DFT results

| Compound | Space group | Method | Atomisation energy per atom [eV/atom] |
|---|---|---|---|
| Rb4Ge(P2Se6)2 | Pca21 | r²SCAN | 3.09 |